DFT results

| Crystal | Symmetry | Theory | Result |
|---|---|---|---|
| K2CdZrO4 | P2/m | r2SCAN shifted to the HSE06 gap | refractive index extrapolated to infinite wavelength 1.90; electronic contribution to the dielectric constant 3.62; RI at 589 nm 1.94; long-wavelength refractive-index anisotropy 0.113; birefringence Δn at 589 nm 0.128; Abbe number Vd 32 |
| CaYNiS₃ | No. 63 | DFT (r2SCAN) | EFG Vzz (Ni) -9.07 ×10²¹ V/m²; EFG asymmetry parameter η at the Ni site 0.49; magnitude of CQ(Ni) 35.5 MHz; highest nuclear quadrupole resonance frequency of nickel 18.5 MHz |
| Zn2CrF6 | P21/c | r2SCAN+U | effective density of states in the valence band at 300 K 1.4e+21 cm⁻³; spacing between the uppermost valence band and the next one of like spin 0.00 eV |
| Cs₂Sc₂PaSe₆ | No. 12 | r2SCAN+rVV10 | spacing between the uppermost valence band and the next one of like spin 1.72 eV; depth of the opposite-spin valence-band top below the VBM 1.62 eV |
| Mg₂AgGa₃ | No. 69 | DFT (r2SCAN) | EFG Vzz (Ag) 7.89 ×10²¹ V/m²; EFG asymmetry parameter η at the Ag site 0.07 |
| C₄H₈Cl₄O₂Re | No. 15 | r2SCAN+rVV10 | number of 5d electrons per rhenium atom in filled states 4.4; occupied Re 5d band center relative to the valence band maximum -4.82 eV; number of 1s electrons per hydrogen atom in filled states 0.7; occupied H 1s band center relative to the valence band maximum -4.75 eV; number of 2p electrons per carbon atom in filled states 2.9; occupied C 2p band center relative to the valence band maximum -4.34 eV |
| FrCeTe2 | R-3m | r2SCAN+rVV10 | shortest Ce–Te bond length 3.22 angstrom; shortest Fr–Te bond length 3.88 angstrom |
| Rb₂AgInCl₆ double perovskite | - | r2SCAN+rVV10 | volume 28 Å³/atom |
| FrAsO₂ | No. 57 | DFT (r2SCAN) | number of 4s electrons per arsenic atom in filled states 1.3; occupied As 4s band center relative to the valence band maximum -6.87 eV; number of 4p electrons per arsenic atom in filled states 1.8; occupied As 4p band center relative to the valence band maximum -3.32 eV; number of 2p electrons per oxygen atom in filled states 5.0; occupied O 2p band center relative to the valence band maximum -2.39 eV |
| Rb₂US₃ | No. 12 | r2SCAN+rVV10 | mean Bader basin volume V_Bader of Rb 27.8 Å^3; mean Bader basin volume V_Bader of U 20.4 Å^3; mean Bader basin volume V_Bader of S 33.7 Å^3 |
| ScFe2Ga2C | P4/mmm | DFT (r2SCAN) | ε2^inter(3 eV) 12; ε2^inter(5 eV) 10 |
| AgSe₂ | No. 12 | r2SCAN+rVV10 | absorption cross section per particle volume (C_abs/V) for a small sphere immersed in water, 400 to 700 nm 24 μm²/μm³; absorption cross section per particle volume (C_abs/V) for a small sphere immersed in water, 700 to 1350 nm 7.5 μm²/μm³ |